Simulation summary

When orthorhombic Ba2SiO4 (Pnma) is calculated with r2SCAN + SOC, the magnitude of the valence-band spin splitting is 0.00 meV, the VB spin-splitting coefficient α is 0.00 eV Å, the spin-splitting energy ΔE (CB) is 0.00 meV and the conduction-band spin-splitting coefficient α is 0.00 eV Å.
When OsSrO3 (C2/m, #12) is calculated with r2SCAN, the electron effective mass at 9° from the a axis is 1.7 m_0, the me* along b is 3.9 m_0 and the effective mass of electrons at an angle of 9° to the normal of the ab plane is 6.7 m_0.
When SnMnMg14 (Amm2, #38) is calculated with r2SCAN, the magnitude of the Mn spin magnetic moment with spin-orbit coupling is 4.26 μB.
When PdSc3S (Cmcm, #63) is calculated with r2SCAN, the rigidity modulus is 42.5 GPa, the elastic modulus (E) is 110 GPa, the ν is 0.30, the density is 4.55 g/cm3, the bulk modulus B is 91.2 GPa and the universal anisotropy index A^U is 0.40.
When CH10AlFN2O6P2 (Cmcm, #63) is calculated with r2SCAN+rVV10, the formation energy is -1.44 eV/atom.
When CuNiY2C (P4/mmm, #123) is calculated with r2SCAN, the V/N is 17.6 A^3/atom.
We ran r2SCAN+rVV10 on ZrS2I2 (P-1, #2) and found that its bulk elastic modulus is 18 GPa.
We ran r2SCAN on Cu2AgAu6 (C2/m) and found that its average volume of copper atoms by Bader partitioning is 11.7 Å³, its average volume of silver atoms by Bader partitioning is 15.3 Å³ and its average volume of gold atoms by Bader partitioning is 18.0 Å³.
We ran r2SCAN on Pt5Rh6Ni (Immm, #71) and found that its electronic density of states at the Fermi level N(EF) is 1.38 per eV per atom.
When In3PtMg12 (P4/mmm, #123) is calculated with r2SCAN (remark: metallic, and in good metals electrons carry most of the heat), the Pugh ratio (K/G) is 2.22, the longitudinal wave velocity is 4.42 km s⁻¹, the transverse sound velocity is 2.35 km s⁻¹, the vm is 2.62 km s⁻¹, the Debye temperature (ΘD) is 283 K and the minimal lattice thermal conductivity (k_min) is 0.67 W/m-K.
We ran r2SCAN on CuPd2 (P63/mmc, #194) and found that its Pd 4d partial density of states at the Fermi level per eV per Pd atom is 1.29 and its Cu 3d partial density of states at the Fermi level per eV per Cu atom is 0.60.
We ran r2SCAN+rVV10 on Cs3SbS4·H2O (P21/c, #14) and found that its formation energy is -1.12 eV/atom.